Compound, Space group, Theory, Remark, Result
Hf1 O6 Sn1 Zn2, "R3, No. 146", r2SCAN-L, doubtful, direction-averaged hole mass m_h (harmonic mean) 2.276 mₑ
Nb2 V1 Zr1, "Imm2, No. 44", r²SCAN, -, D_calc 7.366 g/cm3; ⟨d_NN⟩ 2.885 Å; avg. distance from V to its 8 NNs 2.885 Å; avg. distance from Zr to its 8 NNs 2.885 Å